Computed values

Within r2SCAN, an In atom (bonded to 6 O; 3.86 Å from the defect) at an O vacancy holding one H (charge -1; as H on metal; the missing O was bonded to 1 In, 1 Ga and 1 Zn; nearest metals Zn at 2.0 Å, In at 2.1 Å, Ga at 2.2 Å, Ga at 2.6 Å and Ga at 2.9 Å) in amorphous InGaZnO₄ (remark: such values missed their lab check, which had only other elements; a learned potential made the glass; it may ionize in a larger cell; metals trap two of the electrons, and in HSE06 such forms are almost never as stable as charge +1) is found to have a quadrupole coupling C_Q of ¹¹⁵In of 190 MHz and a field-gradient asymmetry η of 0.45.